DFT results

crystal & space group & system & functional & remark & result \\
\hline
the reaction CCHCHCCCHCC* → CCHCHCCCHC* + C* on Ir(211) & - & - & rev-vdW-DF2 & not checked against measurements & reaction energy (each species adsorbed separately) -0.10 eV \\
aluminum–arsenic neutral-atom pair in isolation & - & collision: head-on, energy: CM frame, electronic state: lowest found & scalar-relativistic LDA & not checked against measurements & distance of closest approach (at 1000 eV) 0.473 Å; distance of closest approach (at 3000 eV) 0.3136 Å \\
ferroelectric orthorhombic hafnia & - & Mg incorporated on the Hf sublattice neighboring a vacant O site (Mg$_{\mathrm{Hf}}$–Va$_{\mathrm{O}}$), charge-state-specific ground-state geometry & DD-r2SCAN & not checked against measurements & lowest principal value of the elastic dipole (positive if it expands the crystal) (charge -2, Fermi level at the valence band top) -4.9 eV; middle principal value of the elastic dipole (positive if it expands the crystal) (charge -2, Fermi level at the valence band top) -2.1 eV; highest principal value of the elastic dipole (positive if it expands the crystal) (charge -2, Fermi level at the valence band top) 4.6 eV \\
an O vacancy in amorphous In-Ga oxide (In:Ga = 1:2) & - & 180-atom sample no. 5, Fermi level at the conduction band minimum, against ½O2 & r2SCAN & a learned potential made the glass; not checked against measurements & formation energy at the most stable site (charge +2) 2.23 eV; formation energy at the most stable site (charge 0) 2.97 eV \\
gas-phase ion-pair formation e⁻ + WO(OMe) → WO⁻ + OCH3⁺ (rearranged) + e⁻ & - & - & ωB97M-V//ωB97X-D3(BJ) & not checked against measurements & thermochemical threshold energy at 0 K 10.47 eV \\
InGaZnO$_4$ (amorphous, low density, 4.75 g/cm³) & - & O atom (bonded to 1 In and 2 Zn; 2.90 Å from the defect) at an O vacancy holding one H (charge -1; as H on metal; the missing O was bonded to 1 Ga and 3 Zn; nearest metals Ga at 1.7 Å, Zn at 1.8 Å, Zn at 2.1 Å, Ga at 3.7 Å and In at 3.7 Å) & HSE06 on r2SCAN geometries & such values missed their lab check; a learned potential made the glass; it may ionize in a larger cell; metals trap two of the electrons, and in HSE06 such forms are almost never as stable as charge +1 & quadrupole coupling C_Q of ¹⁷O 5.12 MHz \\
HfO$_2$ (polar orthorhombic Pca2₁) doped with Sc on 12.5% of the cation sublattice and charge-balanced by vacancies on 3.12% of O sites & - & (111) thin film under -2% biaxial strain, one quasirandom Hf$_{28}$Sc$_4$O$_{62}$ supercell & LDA & not checked against measurements & mean static permittivity (at fixed strain) 22.3; static permittivity normal to the film (at fixed strain) 23.3; mean optical permittivity 5.10; static permittivity along the long axis a (at fixed strain) 19.0; static permittivity along b (at fixed strain) 21.8; static permittivity along the polar axis c (at fixed strain) 26.2 \\
rearranged form of bare C54-TiSi2(001), after adsorbing 15.3 Cl per nm² & - & in-plane supercell area: 1.57 nm2 & r2SCAN+rVV10 & a rebuilt layer, which a real surface needn't reach; from a provisional projection & mean ICOHP of the intact back bonds to Si before the modification (surface Ti bonded to 1 Cl of the added atoms) -1.66 eV; mean ICOHP of the intact back bonds to Si after the modification (surface Ti bonded to 1 Cl of the added atoms) -1.53 eV \\
gaseous NbF2⁻ & - & triplet, anion of: niobium difluoride & r2SCAN-D4//ωB97X-D3(BJ) & the singlet is spin-contaminated, so the true gap is probably about twice this & electronic energy of the singlet relative to the triplet 0.01 eV \\
4H-SiC(000$\bar{1}$) with bilayer-height steps and H termination away from the reaction site & - & reaction PH3(g) → PH2* + H* (dissociative adsorption) at two neighbouring atoms of a step's edge (bare Si and bare Si), 2.62 nm² simulation cell & ωB97M-V//r2SCAN+rVV10 & not checked against measurements; a structure isn't fully relaxed; its electronic state is in doubt & adsorption energy before reaction (negative if bound) -0.64 eV; reaction energy (from the separated reactants to the product) -3.54 eV \\
vacuum-separated ZrO$_2$ (001) slab containing 6 cation planes and constructed from the non-centrosymmetric orthorhombic structure (space group Pca2_1) & - & polar c axis, 1×2 supercell, 3 F⁻ adsorbed on the positive surface and as many O replaced by F on the negative surface per 53 Å² cell & r2SCAN+rVV10 & not checked against measurements & effective coordination number in cation layer 1 (counted from the polarization's positive face) 5.8; effective coordination number in cation layer 2 (counted from the polarization's positive face) 6.7; effective coordination number in cation layer 3 (counted from the polarization's positive face) 6.7; effective coordination number in cation layer 4 (counted from the polarization's positive face) 6.7; effective coordination number in cation layer 5 (counted from the polarization's positive face) 6.6; effective coordination number in cation layer 6 (counted from the polarization's positive face) 5.7 \\
amorphous Si$_3$N$_4$ surface with 4.3 NH$_2$ nm⁻² and 4.3 NH nm⁻² & - & 3-hexyne adsorbed, supercell area 1.16 nm², p$_{gas}$ = 10 Pa & transition-state theory on HSE06-D3(BJ)//r2SCAN+rVV10 & not checked against measurements; one patch of a glass that a learned potential made; the slab has a lower form & log10 of the equilibrium fractional coverage by the intact molecule, ignoring reactions (250 °C) -5.5 \\
cobalt aluminide & No. 221 & O trapped at a vacancy of Al & PBEsol on rescaled r2SCAN geometries & not checked against measurements; run without spin, though r2SCAN would give the crystal moments; run without spin, though it lies lower with spin & log10 of the vacancies per host atom needed to trap half of the O (100 °C) -28.1; log10 of the vacancies per host atom needed to trap half of the O (400 °C) -16.0; log10 of the vacancies per host atom needed to trap half of the O (800 °C) -10.3 \\
gas-phase InCl(NH$_2$)$_2$ fragmentation yielding InCl(NH$_2$) and NH$_2$ & - & - & r2SCAN-D4//ωB97X-D3(BJ) & not checked against measurements & bond dissociation energy at 0 K 2.72 eV \\
rhombohedral InGaZnO$_4$ (R3m) with Hf substituting for 11.1% of the Zn (1.4×10²¹ dopants per cm³) & - & crystal with separate Ga and Zn layers, neutral dopants in a periodic supercell, undoped r2SCAN lattice parameters, without SOC & LAK on r2SCAN geometries & not checked against measurements & number of free electrons per dopant 2 \\
interstitial H in a non-crystalline In-Ga-Zn mixed oxide (In:Ga:Zn = 3:1:1 by moles of metal) & - & - & HISS & a learned potential made the glass; not checked against measurements; only 6 of 32 sites gave a value; a larger cell would probably lower r2SCAN's barrier at most sites & standard deviation over sites of the lowest single-hop barrier (charge -1, from H on metal to a hydroxyl) 0.26 eV \\
dissociation of adsorbed Si$_2$H$_6$ into 2 adsorbed SiH$_3$ on the Co/Si-terminated CoSi(100) surface & - & - & RPBE//rev-vdW-DF2 & not checked against measurements & reaction energy (each species adsorbed separately) -0.09 eV \\
Si$_4$O$_5$N$_2$ in the amorphous state & - & one Xe atom, one amorphous cell, at its Si7N2O5 ring bottleneck, nearest atom 1.6 Å from the center in the gas-free matrix, minimum penetrant–matrix distance Xe–O 2.56 Å & PBE0-D3(BJ) on r2SCAN+rVV10 geometries & not checked against measurements; a learned potential made the glass & barrier to permeation (highest point of the easiest path through the glass, relative to the free gas) 5.20 eV; barrier to diffusion (highest point of the easiest path through the glass, relative to the lowest site) 4.73 eV \\
NF$_3$ adsorbed on α-cristobalite SiO$_2$(101) with 2.4 –OSi(CH3)3 and 2.4 –OH per nm² & - & molecular adsorption, coverage 0.61 nm⁻² & r2SCAN+rVV10 & one of several forms of this termination; at best metastable, as a reacted form is lower in r2SCAN+rVV10 & shortest nonbonded distance from adsorbate F to surface H 2.24 Å; largest change in F-N bond length on adsorption 0.008 Å \\
pristine Ru(0001) & - & HfCl4 adsorbed on a full inhibitor layer of acetic acid (bound by AcOH → C2H3O2* + ½ H2; 7.6 per nm²), less one molecule per cell,, supercell area 1.57 nm², p$_{gas}$ = 10 Pa & transition-state theory on optB88-vdW//r2SCAN+rVV10 & not checked against measurements; the inhibitors move aside, over an unknown barrier; with estimated vibrations & log10 of the equilibrium fractional coverage by the intact molecule, ignoring reactions (250 °C) -3.6 \\
vacuum-separated ZrO$_2$ (100) slab containing 6 cation planes and constructed from the non-centrosymmetric orthorhombic structure (space group Pca2_1) & - & polar axis c, 1×2 cell, bare, doped with 1 Ti for Zr per 51 Å² cell, dopants in the second cation layer & one-shot HSE06 on r2SCAN+rVV10 orbitals and geometries & not checked against measurements; the doped film is only metastable & solution energy (taking up rutile TiO2 and giving off monoclinic ZrO2) 0.097 eV per Ti \\
extra O atom at an interstitial site near the amorphous Al$_2$O$_3$/amorphous InGaZnO$_4$ interface & - & 5.3 Å into the amorphous InGaZnO4 from interface 2, bonded to 1 Ga + 1 O + 1 Zn at charge +2, bonded to 1 Ga + 2 In at charge -2, Fermi level at the VBM of amorphous InGaZnO4, against O2 molecules & HISS & one site in one model; not checked against measurements & formation energy (charge +1) -0.77 eV; formation energy (charge 0) 1.08 eV; formation energy (charge -1) 3.89 eV \\
dimolybdenum nitride & No. 141 & dissolved Al, chemical-potential range limited by precipitation of the pure elements or by vacancies forming spontaneously, without other compounds as competing phases & r2SCAN & this method missed its lab check; the host's order may not be its lowest; the perfect host can distort, which makes this less sure; may not be converged with the cell's size; this route is in doubt & equilibrium activation energy of diffusion by Mo vacancies, from its most stable site (Mo-rich) 2.79 eV; equilibrium activation energy of diffusion by Mo vacancies, from its most stable site (N-rich) 2.77 eV \\
orthorhombic Hf0.5Zr0.5O2 between TiN(111) electrodes with 5.6 more O per nm² & - & Ti atom (bonded to 3 N at 1.99 to 2.09 Å, 2 O at 2.15 Å and 1 F at 2.42 Å; bonded to the added F; in the electrode's outer plane that the polarization points away from) at F on O's site (1.3 Å outside the electrode's outer plane that the polarization points away from) in a stack & LAK ΔSCF on r2SCAN geometries & atoms' shifts narrowly missed their lab check; one small model of the interface; the oxide has a head-to-head domain wall & core-level Ti 2p3/2 binding energy (from the Fermi level, calibrated to one measured line) 454.69 eV; core-level Ti 2p binding-energy shift (relative to the mean line inside the electrode without the defect) -0.33 eV \\
amorphous In-Ga-Zn oxide (In:Ga:Zn = 4:2:3) & - & O atom (neighbours In at 2.01 Å (which has 4 O), In at 2.17 Å (6 O), In at 2.30 Å (6 O), Zn at 2.32 Å (5 O); 2.28 Å from the defect) at an O vacancy (charge +2; the missing O was bonded to 2 In and 1 Zn; nearest metals Zn at 2.0 Å, In at 2.4 Å, In at 2.6 Å, In at 3.1 Å and Zn at 3.1 Å), 1 eV broadening, energy scale calibrated to ZnO's measured peak & LAK with a full core hole on r2SCAN geometries & such values missed their lab check; a learned potential made the glass & onset of the O K-edge absorption (where the cross-section reaches 0.25 Mb) 530.43 eV; centroid of the O K-edge absorption (over 528 to 548 eV) 538.09 eV; peak energy of the O K-edge absorption (1st of 3 peaks) 533.7 eV; peak energy of the O K-edge absorption (2nd of 3 peaks) 537.2 eV; peak energy of the O K-edge absorption (3rd of 3 peaks) 541.0 eV \\
an isolated pair of neutral Ru and Os atoms & - & lowest electronic state found & scalar-relativistic r2SCAN & - & energy of the next electron configuration found above the lowest (0.4 Å apart) 0.05 eV; energy of the next electron configuration found above the lowest (0.45 Å apart) 0.08 eV; energy of the next electron configuration found above the lowest (0.5 Å apart) 0.40 eV; energy of the next electron configuration found above the lowest (0.6 Å apart) 0.39 eV; energy of the next electron configuration found above the lowest (0.8 Å apart) 0.09 eV; energy of the next electron configuration found above the lowest (0.9 Å apart) 0.37 eV \\
Al(CH$_3$)$_2$Cl$_2$* + TiCl$_3$* ⟶ Ti(CH$_3$)Cl$_3$* + Al(CH$_3$)Cl$_2$* step at the Al-terminated γ-TiAl (110) slab & - & - & harmonic transition-state theory on optB88-vdW//rev-vdW-DF2 & the same calculation in rev-vdW-DF2 missed its lab check on barriers; the saddle is only one stage's, and another may be higher; DFT didn't follow the whole path; the saddle is mainly another motion than the bond's breaking & log10 of the forward rate constant in s⁻¹ (200 °C, per site at unit coverages) 3.7; log10 of the forward rate constant in s⁻¹ (300 °C, per site at unit coverages) 5.0; log10 of the forward rate constant in s⁻¹ (400 °C, per site at unit coverages) 5.9; log10 of the backward rate constant in s⁻¹ (300 °C, per site at unit coverages) 2.2 \\
TiN (100), bare & - & reaction C4H9S* → C4H9* + S* at a full inhibitor layer of butanethiol (bound by BuSH → C4H9S* + ½ H2; 5.6 per nm²), 1.78 nm² periodic slab model & transition-state theory on optB88-vdW//r2SCAN+rVV10 & r2SCAN+rVV10 missed its lab check on layers' densities and losses; the loss may only thin the layer; the product can fall back, so it assumes a further step that takes 1 s; the products may lie far above their lowest places & log10 of the net rate per site in s⁻¹, ignoring competing reactions (150 °C) -25.5; log10 of the net rate per site in s⁻¹, ignoring competing reactions (250 °C) -20.6; log10 of the net rate per site in s⁻¹, ignoring competing reactions (350 °C) -17.2; log10 of the net rate per site in s⁻¹, ignoring competing reactions (450 °C) -14.8 \\
tetragonal (P42/nmc) Hf0.5Zr0.5O2 with Ce on 6.25% of the cation sites & - & clamped to the polar phase's (001) plane at -1% biaxial strain, in its own lowest orientation, one quasi-random Hf15Zr15Ce2O64 cell & r2SCAN+rVV10 & not checked against measurements & shortest edge of the pseudocubic cell 5.016 Å; middle edge of the pseudocubic cell 5.108 Å; longest edge of the pseudocubic cell 5.218 Å \\
P21/c Hf$_{0.5}$Zr$_{0.5}$O$_2$ with 3.12% of the cations replaced by Ca, charge-balanced by O vacancies at 1.56% site concentration & - & epitaxially strained to the (001) plane of the polar phase at -1% biaxial strain, in its own lowest-energy orientation, single Zr$_{16}$Hf$_{15}$CaO$_{63}$ SQS & r2SCAN+rVV10 & not checked against measurements & shortest edge of the pseudocubic cell 4.994 Å; middle edge of the pseudocubic cell 5.200 Å; longest edge of the pseudocubic cell 5.320 Å \\
an O vacancy near the interface of amorphous Al2O3 on amorphous In3GaZn2O8 & - & 1.4 Å into the amorphous Al2O3 from interface 2, total charge +1, reaction: H in the O vacancy → the vacancy + H on a nearby anion & r2SCAN + harmonic transition-state theory & one path at one site in one model; only H's modes are counted; no tunnelling; not checked against measurements & kinetic isotope effect on the forward rate, hydrogen over deuterium (at 125 °C) 1.6; kinetic isotope effect on the forward rate, hydrogen over deuterium (at 400 °C) 1.5 \\
vertical stack of monolayer PtS$_2$ (top) and polar monolayer CuInP$_2$S$_6$ (bottom) & - & √3×√3 overlayer rotated by 30° on a 1×1 polar layer strained to match it, the polar layer's out-of-plane polarization pointing away from PtS$_2$, which sits on the face lacking Cu & rev-vdW-DF2 & not checked against measurements & valence band offset (PtS2's edge minus the polar layer's) 0.243 eV; valence band edge of PtS2 relative to the vacuum below the polar layer -5.805 eV; conduction band offset (PtS2's edge minus the polar layer's) 0.287 eV; conduction band edge of PtS2 relative to the vacuum below the polar layer -4.178 eV \\